| formula | space group | method | result |
|---|---|---|---|
| C$_{15}$H$_{11}$ClO | No. 2 | r²SCAN+rVV10 shifted to the HSE06 gap | zero-frequency electronic refractive index 1.91; ion-clamped dielectric constant 3.64; refractive index at 589 nm 2.02; optical anisotropy Δn in the long-wavelength limit 0.614; double refraction for 589 nm light 0.799; Abbe number V$_d$ 8.8 |
| Sc$_3$Ni$_8$Ir | No. 160 | r2SCAN | magnetisation μ$_{0M}$ 0.20 T; DOS spin polarization at E$_F$ -55 % |
| Ca$_2$LaGeN | No. 123 | HSE06 | theoretical E$_g$ 0.00 eV |
| Sr$_2$AuGa$_3$Ge$_4$ | No. 115 | r2SCAN | Im ε$_{inter}$ at ħω = 0.5 eV 50; Im ε$_{inter}$ at ħω = 0.75 eV 36; Im ε$_{inter}$ at ħω = 1 eV 16; Im ε$_{inter}$ at ħω = 1.25 eV 11; Im ε$_{inter}$ at ħω = 1.5 eV 15; Im ε$_{inter}$ at ħω = 2 eV 23 |